Calculated properties

According to rev-vdW-DF2, Hf(CpH)(NH2)Cl adsorbed on Hf/N-terminated HfN(100) has a longest C–C bond in the adsorbed species of 1.55 angstrom, a Hf–Cl bond length in the adsorbate of 2.51 angstrom and a Hf–N bond length in the adsorbate of 2.22 angstrom.